Calculated properties

* zirconium copper bismuth antimonide (Zr6Cu3Bi2Sb7) (space group P-4m2): r2SCAN calculated band gap 0.00 eV
* aluminum uranium oxide (Al2UO6) (space group P-31m): r2SCANh formation energy -3.31 eV/atom